Q: What does r2SCAN give for cubic Sc₃InO [No. 221] (under uniaxial strain of +1.5% in the [111] direction, other dimensions fixed)?
A: The D(E) averaged from about 0.2 eV below to about 0.2 eV above EF is 0.683 states/eV per atom, the E_strained − E_unstrained is 2.249 meV/atom and the tension-positive uniaxial stress is 2.832 GPa.

Task: estimate the r2SCAN result for rhombohedral Mg₃Pt₂Sn₂ [No. 166].
Answer: D(E) averaged from about 0.2 eV below to about 0.2 eV above EF 0.257 states/eV per atom, elastic stiffness c11 161.7 GPa, elastic stiffness c12 129.3 GPa, elastic stiffness c13 57.48 GPa, elastic stiffness c33 107.8 GPa and elastic stiffness c44 21.73 GPa